Simulation summary

Within r²SCAN+rVV10 with HSE06 band edges, Fm-3m YSb(100) on Fm-3m KCl(100), fit 2 (remark: this method failed a lab check: a barrier's change between two metals on one substrate) is found to have an n-type Schottky barrier of 2.11 eV and a p-type Schottky barrier of 4.48 eV. I4/mmm Mn2Au(001) on P-4m2 CdZnTe2(100) [zincblende (110)] was studied in r²SCAN+rVV10 with HSE06 band edges (remark: this method failed a lab check: a barrier's change between two metals on one substrate), where its n-type Schottky barrier equals 0.195 eV and its p-type Schottky barrier equals 1.33 eV. Within r²SCAN+rVV10, Pm-3m PrHg(110) on Fm-3m Au(111) is found to have an ideal work of separation of 2.48 J m⁻², a shortest nearest-neighbor distance across the interface of 2.85 Å and a CPD of -1.84 eV. Within r²SCAN+rVV10, the BaWO₄(001)/BaSnO₃(100) interface is found to have an ideal work of separation of 1.41 J m⁻², a shortest nearest-neighbor distance across the interface of 2.07 Å and an interfacial dipole of -0.00681 eV.